First-principles data

Task: estimate the B3LYP-D4/C-PCM result for the fifth intermediate in the aqueous cleavage of the Si-N bond of Si(NHSiH3)2(NH2)-NH2 (a cluster model of silicon nitride) by water (helped by H3PO4) (3 further explicit waters, etchant at 1 mol/L, associative path; at this point: adduct).
Answer: Si(central)–N(leaving) bond length 1.964 angstrom, Si-O bond length (entering group) 1.661 angstrom and new bond–leaving group bond angle 91 deg

Q: What does B3LYP-D4/C-PCM give for the second intermediate in the NH3-assisted hydrolysis of the Si–N bond of SiF3-N(SiH3)2 (silicon nitride cluster model) in aqueous solution (3 further explicit waters, etchant at 1 mol/L, associative path; at this point: adduct)?
A: The Si(central)–N(leaving) bond length is 1.741 angstrom, the Si-O bond length (entering group) is 1.690 angstrom and the new bond–leaving group bond angle is 122 deg.

Task: estimate the B3LYP-D4/C-PCM result for the fourth transition state in the aqueous cleavage of the Si-N bond of Si(NH2)2(OH)-NHSiH3 (a cluster model of silicon nitride) by water (3 further explicit waters, in pure water, associative path; at this point: H transfer).
Answer: Si(central)–N(leaving) bond length 2.046 angstrom and magnitude of the imaginary frequency ν‡ 811 1/cm

Q: What does B3LYP-D4/C-PCM give for the Si(NH2)3-NHSi(CH3)3 cluster model of SiCN at the second transition state of H3PO4-mediated Si–N bond hydrolysis in water (3 further explicit waters, etchant at 1 mol/L, associative path; at this point: 2 H transfers)?
A: The Si(central)–N(leaving) bond length is 1.747 angstrom and the magnitude of the imaginary frequency ν‡ is 983 1/cm.

Q: What does B3LYP-D4/C-PCM give for intermediate 2 of the aqueous Si(NH2)3-N(CH3)SiH3 + HF reaction (Si-N bond breaking, cluster model of SiCN) (3 further explicit waters, etchant at 1 mol/L, associative path; at this point: adduct)?
A: The Si(central)–N(leaving) bond length is 1.865 angstrom, the Si-F bond length (entering group) is 1.718 angstrom and the new bond–leaving group bond angle is 90 deg.

Task: estimate the B3LYP-D4/C-PCM result for the Si(CH3)(NH2)2-NHSiH3 cluster model of SiCN at the second transition state of H3PO4-mediated Si–N bond hydrolysis in water (3 further explicit waters, etchant at 1 mol/L, associative path; at this point: 2 H transfers).
Answer: Si(central)–N(leaving) bond length 1.748 angstrom and magnitude of the imaginary frequency ν‡ 955 1/cm

Q: What does B3LYP-D4/C-PCM give for the intermediate in the aqueous cleavage of the Si-N bond of Si(OH)2-NH in the ring Si(OH)2NH(SiH2NH)2 (a cluster model of silicon nitride) by OH⁻ (3 further explicit waters, etchant at 1 mol/L, associative path; at this point: adduct)?
A: The Si(central)–N(leaving) bond length is 1.761 angstrom.

Task: estimate the B3LYP-D4/C-PCM result for the fifth transition state in the aqueous cleavage of the Si-N bond of Si(NH2)3-NHSiH3 (a cluster model of silicon nitride) by HF with H3O⁺ (3 further explicit waters, etchant at 1 mol/L, its parts already together, associative path; at this point: H transfer).
Answer: Si(central)–N(leaving) bond length 1.952 angstrom and magnitude of the imaginary frequency ν‡ 978 1/cm

Q: What does B3LYP-D4/C-PCM give for the fifth transition state in the aqueous cleavage of the Si-N bond of Si(NH2)3-N(SiH3)2 (a cluster model of silicon nitride) by HF with HCl (3 further explicit waters, etchant at 1 mol/L, its parts already together, associative path; at this point: 2 H transfers)?
A: The Si(central)–N(leaving) bond length is 2.007 angstrom and the magnitude of the imaginary frequency ν‡ is 978 1/cm.

Q: What does B3LYP-D4/C-PCM give for the intermediate in the aqueous cleavage of the Si-N bond of Si(NH2)3-N(CH3)2 (a cluster model of SiCN) by HF with H3O⁺ (3 further explicit waters, etchant at 1 mol/L, its parts already together, associative path; at this point: adduct)?
A: The Si(central)–N(leaving) bond length is 2.002 angstrom, the Si-F bond length (entering group) is 1.643 angstrom and the new bond–leaving group bond angle is 88 deg.

Q: What does B3LYP-D4/C-PCM give for the fourth transition state in the aqueous cleavage of the Si-N bond of Si(NH2)2F-NHSiH3 (a cluster model of silicon nitride) by HF (2 further explicit waters, etchant at 1 mol/L, associative path; at this point: H transfer)?
A: The Si(central)–N(leaving) bond length is 1.957 angstrom and the magnitude of the imaginary frequency ν‡ is 924 1/cm.

Q: What does B3LYP-D4/C-PCM give for the second transition state in the aqueous cleavage of the Si-N bond of Si(NH2)3-NH2 (a cluster model of silicon nitride) by water (helped by NH4⁺) (3 further explicit waters, etchant at 1 mol/L, associative path; at this point: Si-N breaks)?
A: The Si(central)–N(leaving) bond length is 2.859 angstrom and the magnitude of the imaginary frequency ν‡ is 82 1/cm.

Q: What does B3LYP-D4/C-PCM give for the second TS in the aqueous Si-N bond-breaking reaction between HF and the Si(NH2)3-NHCH3 cluster model of SiCN (3 further explicit waters, etchant at 1 mol/L, associative path; at this point: Si-N breaks)?
A: The Si(central)–N(leaving) bond length is 2.888 angstrom and the magnitude of the imaginary frequency ν‡ is 36 1/cm.

Task: estimate the B3LYP-D4/C-PCM result for the third intermediate in the aqueous cleavage of the Si-N bond of Si(OH)3-NH2 (a cluster model of silicon nitride) by F⁻ (2 further explicit waters, etchant at 1 mol/L, associative path; at this point: adduct).
Answer: Si(central)–N(leaving) bond length 2.021 angstrom, Si-F bond length (entering group) 1.743 angstrom and new bond–leaving group bond angle 171 deg

Q: What does B3LYP-D4/C-PCM give for the first transition state encountered when liquid water cleaves the Si-N bond of Si(OH)3-NHBH2 (a cluster representing SiBN) (3 further explicit waters, in pure water, associative path; at this point: Si-O forms and 2 H transfers)?
A: The Si(central)–N(leaving) bond length is 1.785 angstrom, the magnitude of the imaginary frequency ν‡ is 688 1/cm, the incipient Si–O bond length is 1.801 angstrom and the ∠(forming bond, bond to LG) is 89 deg.

Q: What does B3LYP-D4/C-PCM give for the first intermediate in the aqueous cleavage of the Si-N bond of Si(NHSiH3)2(OH)-NHSiH3 (a cluster model of silicon nitride) by water (helped by H2SO4) (3 further explicit waters, etchant at 1 mol/L, its parts already together, associative path; at this point: adduct)?
A: The Si(central)–N(leaving) bond length is 1.971 angstrom.

Q: What does B3LYP-D4/C-PCM give for the first transition state in the aqueous cleavage of the Si-N bond of SiF3-N(SiH3)2 (a cluster model of silicon nitride) by water (helped by H2SO4) (3 further explicit waters, etchant at 1 mol/L, its parts already together, associative path; at this point: Si-O forms and H transfer)?
A: The Si(central)–N(leaving) bond length is 1.688 angstrom, the magnitude of the imaginary frequency ν‡ is 96 1/cm, the incipient Si–O bond length is 2.324 angstrom and the ∠(forming bond, bond to LG) is 84 deg.

Task: estimate the B3LYP-D4/C-PCM result for the third intermediate in the aqueous cleavage of the Si-N bond of SiF3-N(SiH3)2 (a cluster model of silicon nitride) by HF2⁻ (3 further explicit waters, etchant at 1 mol/L, associative path; at this point: adduct).
Answer: Si(central)–N(leaving) bond length 1.999 angstrom

Task: estimate the B3LYP-D4/C-PCM result for the initial intermediate in the aqueous H3PO4-mediated hydrolysis of the Si-N linkage in Si(NH2)(OH)2-N(SiH3)2 (a molecular model of silicon nitride) (3 further explicit waters, etchant at 1 mol/L, associative path; at this point: adduct).
Answer: Si(central)–N(leaving) bond length 1.742 angstrom

Task: estimate the B3LYP-D4/C-PCM result for the initial intermediate in the aqueous NH3-mediated hydrolysis of the Si-N linkage in SiF3-NHSiH3 (a molecular model of silicon nitride) (3 further explicit waters, etchant at 1 mol/L, associative path; at this point: adduct).
Answer: Si(central)–N(leaving) bond length 1.707 angstrom, Si-O bond length (entering group) 1.872 angstrom and new bond–leaving group bond angle 92 deg

Q: What does B3LYP-D4/C-PCM give for the third intermediate in the aqueous cleavage of the Si-N bond of Si(NH2)2(OH)-NHSiH3 (a cluster model of silicon nitride) by water (helped by acetic acid) (3 further explicit waters, etchant at 1 mol/L, associative path; at this point: adduct)?
A: The Si(central)–N(leaving) bond length is 1.731 angstrom.

Q: What does B3LYP-D4/C-PCM give for aqueous Si(NH2)2(OH)-NH2 (before any attack on the bond shown by the dash)?
A: The Si(central)–N(leaving) bond length is 1.707 angstrom.

Task: estimate the B3LYP-D4/C-PCM result for the third transition state in the aqueous cleavage of the Si-N bond of Si(NH2)2F-NHSiH3 (a cluster model of silicon nitride) by HF with acetic acid (3 further explicit waters, etchant at 1 mol/L, its parts already together, associative path; at this point: Si-O forms).
Answer: Si(central)–N(leaving) bond length 1.709 angstrom, magnitude of the imaginary frequency ν‡ 91 1/cm, incipient Si–O bond length 2.905 angstrom and ∠(forming bond, bond to LG) 175 deg

Task: estimate the B3LYP-D4/C-PCM result for the fourth transition state in the aqueous cleavage of the Si-N bond of SiF3-N(SiH3)2 (a cluster model of silicon nitride) by HF2⁻ (3 further explicit waters, etchant at 1 mol/L, associative path; at this point: Si-N breaks).
Answer: Si(central)–N(leaving) bond length 3.395 angstrom and magnitude of the imaginary frequency ν‡ 37 1/cm